When a (100) film of Ti2NbC (about 10 Å thick (on the ordered crystal's own axes), with Cr for the outermost Ti) is calculated with HSE, the electronic density of states near the Fermi level (within about 0.2 eV) is 0.359 states/eV per atom, the spin polarization around the Fermi energy is -2.84 % and the maximum atom-resolved spin moment is 2.451 μB.